Sr<sub>2</sub>P<sub>2</sub>S<sub>6</sub> in P2<sub>1</sub>/c, element: P by an NMR calculation (GIPAW in PBEsol, calibrated on measured shifts) => mean shift of ³¹P 109 ppm